Simulation summary

Re2S3Se (space group P-1), sheet, 2 layers by LDA => average electron effective mass 0.71 mₑ
In₃Al₂Ga₂P₂As₅ (space group Cm) by N12 => average electron effective mass 0.06 mₑ
strontium gallate (SrGa₂O₄) (space group Fd3̄m) by PBEsol => average electron effective mass 0.28 mₑ
Mg₂VI₆ (space group P3̄1m), nanosheet, 1 layer by r2SCAN+D3(BJ) => average electron effective mass 2.27 mₑ